{"compound": "ordered In0.8Ga0.2P", "space_group": "Imm2, #44", "system": "-1.2% strain applied along the [001] axis", "method": "DFT-r2SCAN", "volume [Å³ per atom]": 24.5}
{"compound": "HfN", "space_group": "P63/mmc", "system": "-3% biaxial strain in the (0001) plane, other dimensions held", "method": "DFT-PBE", "mean distance to the nearest neighbour [Å]": 2.227, "shortest distance from Hf to its first shell of neighbours [Å]": 2.227, "longest distance from Hf to its first shell of neighbours [Å]": 2.227}
{"compound": "ordered In0.25Ga0.75Te0.25Se0.75", "space_group": "P3m1, #156", "system": "under +1.2% shear between [1-100] and [11-20]", "method": "PBE+D3", "remark": "doubtful: the gap is so narrow that the bands may be inverted", "mean electron effective mass [electron masses]": 0.06}
{"compound": "In3Ga2AlAsN5", "space_group": "P3m1, #156", "system": "2 GPa", "method": "r2SCAN+D4", "calculated band gap [eV]": 0.00}